Calculated properties

| Crystal | Space group | System | Method | Remark | Result |
|---|---|---|---|---|---|
| HfZrN2 | P-6m2 | - | DFT (PBEsol) | doubtful: it includes the strain energy of another functional's geometry | formation energy from the elements -1.92 eV/atom |
| ordered In$_{0.75}$Al$_{0.25}$Te | Cmcm | - | PET-MAD-S 1.6 (machine-learned potential) | - | maximum zone-centre vibrational frequency of the computational cell 311.8 cm⁻¹ |
| Lu (lutetium) | P6$_{3}$/mmc | (0001) surface, thickness t = 16.4 Å | DFT (PBE) | - | average nearest-neighbor distance 3.384 angstrom; separation of the film's two opposite outermost atomic planes 13.62 angstrom; shortest interatomic contact 3.371 angstrom |
| wurtzite magnesium selenide(10$\bar{1}$0) surface | P6$_{3}$mc | thickness t = 7.3 Å | HSE06@PBE | - | EA 3.25 eV |